Simulation summary

Task: estimate the vdW-DF result for InMn2B2 (space group #65).
Answer: density of states N(E) averaged over approximately E_F ± 0.4 eV 0.711 states/eV per atom

Q: What does LDA (VWN) give for Cr4NbTaC4N2 (space group #44)?
A: The density of states N(E) averaged over approximately E_F ± 0.4 eV is 0.381 states/eV per atom.

Q: What does GGA-PBEsol give for lanthanum monoxide (LaO) (space group #225) (remark: doubtful)?
A: The density of states N(E) averaged over approximately E_F ± 0.4 eV is 0.410 states/eV per atom.

Q: What does LAK give for VMo2AlC2 (space group P63/mmc)?
A: The density of states N(E) averaged over approximately E_F ± 0.4 eV is 0.596 states/eV per atom.